Calculated properties

r2SCAN+U run on LaFeO₃ in Imma finished: EFG tensor eigenvalue Vzz for La = -11.6 ×10²¹ V/m², La quadrupolar asymmetry parameter ηQ = 0.69, magnitude of the La quadrupole coupling constant = 57.6 MHz, highest zero-field quadrupole resonance frequency of the La nuclei = 11.7 MHz, EFG tensor eigenvalue Vzz for Fe = -1.02 ×10²¹ V/m², Fe quadrupolar asymmetry parameter ηQ = 0.20
DFT (r2SCAN) run on Mn₂NiGe₂ in Pmc2₁ finished: EFG tensor eigenvalue Vzz for Ni = -1.41 ×10²¹ V/m², Ni quadrupolar asymmetry parameter ηQ = 0.40, magnitude of the Ni quadrupole coupling constant = 5.52 MHz, highest zero-field quadrupole resonance frequency of the Ni nuclei = 2.84 MHz
DFT (r2SCAN) run on AcRePO in P4/nmm finished: EFG tensor eigenvalue Vzz for Ac = -7.90 ×10²¹ V/m², Ac quadrupolar asymmetry parameter ηQ = 0.00, EFG tensor eigenvalue Vzz for Re = 24.0 ×10²¹ V/m², Re quadrupolar asymmetry parameter ηQ = 0.00, magnitude of the Re quadrupole coupling constant = 1126 MHz, highest zero-field quadrupole resonance frequency of the Re nuclei = 338 MHz
DFT (r2SCAN) run on Ti3In in Pm-3n finished: EFG tensor eigenvalue Vzz for Ti = 1.92 ×10²¹ V/m², Ti quadrupolar asymmetry parameter ηQ = 0.33, magnitude of the Ti quadrupole coupling constant = 11.5 MHz, highest zero-field quadrupole resonance frequency of the Ti nuclei = 2.43 MHz, EFG tensor eigenvalue Vzz for In = 0.25 ×10²¹ V/m², In quadrupolar asymmetry parameter ηQ = 0.71
DFT (r2SCAN) run on Fr₂NaCoH₆ in P3̄m1 finished: EFG tensor eigenvalue Vzz for Fr = 23.9 ×10²¹ V/m², Fr quadrupolar asymmetry parameter ηQ = 0.00, EFG tensor eigenvalue Vzz for Na = -3.74 ×10²¹ V/m², Na quadrupolar asymmetry parameter ηQ = 0.00, magnitude of the Na quadrupole coupling constant = 9.40 MHz, highest zero-field quadrupole resonance frequency of the Na nuclei = 4.70 MHz
DFT (r2SCAN) run on SrIrCuGe₂ in I4̄m2 finished: EFG tensor eigenvalue Vzz for Sr = -2.92 ×10²¹ V/m², Sr quadrupolar asymmetry parameter ηQ = 0.00, magnitude of the Sr quadrupole coupling constant = 21.5 MHz, highest zero-field quadrupole resonance frequency of the Sr nuclei = 3.59 MHz, EFG tensor eigenvalue Vzz for Cu = 2.86 ×10²¹ V/m², Cu quadrupolar asymmetry parameter ηQ = 0.00
DFT (r2SCAN) run on MgPt₄ in Imma finished: EFG tensor eigenvalue Vzz for Mg = 0.72 ×10²¹ V/m², Mg quadrupolar asymmetry parameter ηQ = 0.56, magnitude of the Mg quadrupole coupling constant = 3.44 MHz, highest zero-field quadrupole resonance frequency of the Mg nuclei = 0.980 MHz
DFT (r2SCAN) run on SrPd₂InGa in P4/nmm finished: EFG tensor eigenvalue Vzz for Sr = 1.67 ×10²¹ V/m², Sr quadrupolar asymmetry parameter ηQ = 0.00, magnitude of the Sr quadrupole coupling constant = 12.3 MHz, highest zero-field quadrupole resonance frequency of the Sr nuclei = 2.05 MHz, EFG tensor eigenvalue Vzz for In = -3.47 ×10²¹ V/m², In quadrupolar asymmetry parameter ηQ = 0.00
DFT (r2SCAN) run on Zr6VSb2 in P-62m finished: EFG tensor eigenvalue Vzz for V = 2.27 ×10²¹ V/m², V quadrupolar asymmetry parameter ηQ = 0.20, magnitude of the V quadrupole coupling constant = 2.85 MHz, highest zero-field quadrupole resonance frequency of the V nuclei = 0.609 MHz, EFG tensor eigenvalue Vzz for Sb = 1.74 ×10²¹ V/m², Sb quadrupolar asymmetry parameter ηQ = 0.29
r2SCAN+rVV10 run on C₁₈H₂₄FeN₁₄O₆ in R3̄ finished: EFG tensor eigenvalue Vzz for Fe = -0.81 ×10²¹ V/m², Fe quadrupolar asymmetry parameter ηQ = 0.00, EFG tensor eigenvalue Vzz for O = 21.4 ×10²¹ V/m², O quadrupolar asymmetry parameter ηQ = 0.82, magnitude of the O quadrupole coupling constant = 13.2 MHz, highest zero-field quadrupole resonance frequency of the O nuclei = 3.61 MHz
r2SCAN+rVV10 run on C6H10Cl2N4 in P21/c finished: EFG tensor eigenvalue Vzz for Cl = -3.19 ×10²¹ V/m², Cl quadrupolar asymmetry parameter ηQ = 0.32, magnitude of the Cl quadrupole coupling constant = 6.31 MHz, highest zero-field quadrupole resonance frequency of the Cl nuclei = 3.21 MHz
r2SCAN+rVV10 run on RbAgPaTe3 in P21/m finished: EFG tensor eigenvalue Vzz for Rb = -0.83 ×10²¹ V/m², Rb quadrupolar asymmetry parameter ηQ = 0.51, magnitude of the Rb quadrupole coupling constant = 2.67 MHz, highest zero-field quadrupole resonance frequency of the Rb nuclei = 1.39 MHz, EFG tensor eigenvalue Vzz for Ag = 2.43 ×10²¹ V/m², Ag quadrupolar asymmetry parameter ηQ = 0.44
DFT (r2SCAN) run on SrPtF₅ in C2/c finished: EFG tensor eigenvalue Vzz for Sr = 3.42 ×10²¹ V/m², Sr quadrupolar asymmetry parameter ηQ = 0.92, magnitude of the Sr quadrupole coupling constant = 25.2 MHz, highest zero-field quadrupole resonance frequency of the Sr nuclei = 3.90 MHz
DFT (r2SCAN) run on SrPd6Sn4 in P-6m2 finished: EFG tensor eigenvalue Vzz for Sr = -1.78 ×10²¹ V/m², Sr quadrupolar asymmetry parameter ηQ = 0.00, magnitude of the Sr quadrupole coupling constant = 13.1 MHz, highest zero-field quadrupole resonance frequency of the Sr nuclei = 2.18 MHz
DFT (r2SCAN) run on La₆Rh₃Sn in P2₁/m finished: EFG tensor eigenvalue Vzz for Sn = 3.21 ×10²¹ V/m², Sn quadrupolar asymmetry parameter ηQ = 0.47
DFT (r2SCAN) run on CrRh₂ in I4/mmm finished: EFG tensor eigenvalue Vzz for Cr = -1.87 ×10²¹ V/m², Cr quadrupolar asymmetry parameter ηQ = 0.08, magnitude of the Cr quadrupole coupling constant = 6.77 MHz, highest zero-field quadrupole resonance frequency of the Cr nuclei = 3.39 MHz, EFG tensor eigenvalue Vzz for Rh = 1.15 ×10²¹ V/m², Rh quadrupolar asymmetry parameter ηQ = 0.67
DFT (r2SCAN) run on Ni₇Rh₂Pd in P1̄ finished: EFG tensor eigenvalue Vzz for Rh = 0.78 ×10²¹ V/m², Rh quadrupolar asymmetry parameter ηQ = 0.96, EFG tensor eigenvalue Vzz for Pd = 0.74 ×10²¹ V/m², Pd quadrupolar asymmetry parameter ηQ = 0.49, magnitude of the Pd quadrupole coupling constant = 11.8 MHz, highest zero-field quadrupole resonance frequency of the Pd nuclei = 3.40 MHz
DFT (r2SCAN) run on Sc₅Mg₂Co₂ in Cmce finished: EFG tensor eigenvalue Vzz for Mg = -0.89 ×10²¹ V/m², Mg quadrupolar asymmetry parameter ηQ = 0.12, magnitude of the Mg quadrupole coupling constant = 4.30 MHz, highest zero-field quadrupole resonance frequency of the Mg nuclei = 1.28 MHz, EFG tensor eigenvalue Vzz for Co = 3.82 ×10²¹ V/m², Co quadrupolar asymmetry parameter ηQ = 0.11
DFT (r2SCAN) run on LaMoMnSi₂ in I4̄m2 finished: EFG tensor eigenvalue Vzz for La = -8.08 ×10²¹ V/m², La quadrupolar asymmetry parameter ηQ = 0.00, magnitude of the La quadrupole coupling constant = 40.2 MHz, highest zero-field quadrupole resonance frequency of the La nuclei = 8.62 MHz, EFG tensor eigenvalue Vzz for Mo = -5.68 ×10²¹ V/m², Mo quadrupolar asymmetry parameter ηQ = 0.00
DFT (r2SCAN) run on tetragonal LaOF in P4/nmm finished: EFG tensor eigenvalue Vzz for La = 3.51 ×10²¹ V/m², La quadrupolar asymmetry parameter ηQ = 0.00, magnitude of the La quadrupole coupling constant = 17.5 MHz, highest zero-field quadrupole resonance frequency of the La nuclei = 3.74 MHz, EFG tensor eigenvalue Vzz for O = 0.147 ×10²¹ V/m², O quadrupolar asymmetry parameter ηQ = 0.01
DFT (r2SCAN) run on Fe3Pt12Cu in P4/mmm finished: EFG tensor eigenvalue Vzz for Cu = 1.10 ×10²¹ V/m², Cu quadrupolar asymmetry parameter ηQ = 0.00, magnitude of the Cu quadrupole coupling constant = 5.86 MHz, highest zero-field quadrupole resonance frequency of the Cu nuclei = 2.93 MHz
r2SCAN+rVV10 run on CoN₂F₂ in P3̄m1 finished: EFG tensor eigenvalue Vzz for Co = 9.10 ×10²¹ V/m², Co quadrupolar asymmetry parameter ηQ = 0.01, magnitude of the Co quadrupole coupling constant = 92.4 MHz, highest zero-field quadrupole resonance frequency of the Co nuclei = 19.8 MHz, EFG tensor eigenvalue Vzz for N = -11.5 ×10²¹ V/m², N quadrupolar asymmetry parameter ηQ = 0.00
r2SCAN+U+rVV10 run on RbMgVCl₆ in C2 finished: EFG tensor eigenvalue Vzz for Rb = -3.44 ×10²¹ V/m², Rb quadrupolar asymmetry parameter ηQ = 0.05, magnitude of the Rb quadrupole coupling constant = 11.1 MHz, highest zero-field quadrupole resonance frequency of the Rb nuclei = 5.56 MHz, EFG tensor eigenvalue Vzz for Mg = 0.169 ×10²¹ V/m², Mg quadrupolar asymmetry parameter ηQ = 0.68
DFT (r2SCAN) run on Pt₅GaP in P4/mmm finished: EFG tensor eigenvalue Vzz for Ga = 0.79 ×10²¹ V/m², Ga quadrupolar asymmetry parameter ηQ = 0.00, magnitude of the Ga quadrupole coupling constant = 3.26 MHz, highest zero-field quadrupole resonance frequency of the Ga nuclei = 1.63 MHz, EFG tensor eigenvalue Vzz for P = 0.96 ×10²¹ V/m², P quadrupolar asymmetry parameter ηQ = 0.00